DFT-r2SCAN gives delta-TiH2 [Fm-3m] (under uniaxial strain of +2.4% in the [111] direction) a lowest zone-center optical phonon frequency (negative if imaginary) of 1026 cm⁻¹.
rev-vdW-DF2 gives C [R-3m] ((0001) biaxial strain, ε = -1%) a lowest zone-center optical phonon frequency (negative if imaginary) of 11.79 cm⁻¹.
CHGNet 0.3.0 (machine-learned potential) gives MnInSrO4 [I4mm] (remark: not the ground state) a lowest zone-center optical phonon frequency (negative if imaginary) of -174.1 cm⁻¹.
DFT-PBEsol predicts that 2H-GaAgO2 has a lowest zone-center optical phonon frequency (negative if imaginary) of 39.60 cm⁻¹, an average high-frequency dielectric constant of 6.235 and a static refractive index n(0) averaged over directions of 2.497.
SevenNet-0 (machine-learned potential) gives NbHfSr2O6 [P4/mmm] a lowest zone-center optical phonon frequency (negative if imaginary) of 43.49 cm⁻¹.
DFT-PBE predicts that Ti2PbSrO6 [Pmm2] has a lowest zone-center optical phonon frequency (negative if imaginary) of 74.55 cm⁻¹, an average high-frequency dielectric constant of 5.387 and a static refractive index n(0) averaged over directions of 2.321. Experiment gives Pb0.5Sr0.5TiO3 (alloy) a refractive index of 2.27 (film, at 532 nm).
DFT-r2SCAN predicts that ordered Cd0.5Hg0.5S [P-4m2] has a lowest zone-center optical phonon frequency (negative if imaginary) of 30.66 cm⁻¹.
DFT (LDA) predicts that Cu2InGaO4 [P2/m] (-3% uniaxial strain along [100], other dimensions held) has a lowest zone-center optical phonon frequency (negative if imaginary) of 40.76 cm⁻¹.
PET-OMat-S (machine-learned potential) gives ordered Ta0.5Nb1.5CN [Cm] a lowest zone-center optical phonon frequency (negative if imaginary) of 126.8 cm⁻¹.
PET-OMat-S+D3(BJ) (machine-learned potential) gives 2H-CuScO2 [P6_3/mmc] ((10-10) biaxial strain, ε = -1.2%) a lowest zone-center optical phonon frequency (negative if imaginary) of 10.91 cm⁻¹.
PET-OMAD-S (machine-learned potential) gives AuAg9InSn [P4mm] a lowest zone-center optical phonon frequency (negative if imaginary) of 45.71 cm⁻¹.
MACE-MPA-0 (machine-learned potential) gives NbTiCa2O6 [P4/mmm] a lowest zone-center optical phonon frequency (negative if imaginary) of -114.9 cm⁻¹.
DFT-PBE predicts that NiCoAs2 [P-3m1] has a lowest zone-center optical phonon frequency (negative if imaginary) of 115.6 cm⁻¹.
DFT-PBEsol predicts that wurtzite AlAs [P6_3mc] has a lowest zone-center optical phonon frequency (negative if imaginary) of 67.02 cm⁻¹ and an average high-frequency dielectric constant of 9.583. In experiments on AlAs (F-43m), the electronic permittivity is 8.5.
MACE-MPA-0 (machine-learned potential) gives BaHfS2 [R3m] a lowest zone-center optical phonon frequency (negative if imaginary) of 40.43 cm⁻¹.
revPBE gives Ta2O5 [Cmmm] ((001) biaxial strain, ε = +2.25%) a lowest zone-center optical phonon frequency (negative if imaginary) of -119.8 cm⁻¹, an average high-frequency dielectric constant of 5.388 and a static refractive index n(0) averaged over directions of 2.321. In the lab, unstrained Ta2O5 (phase not stated) shows an electronic permittivity of 4.84 (refractive index squared) and a refractive index of 2.24 (single crystal, at 514.5 nm).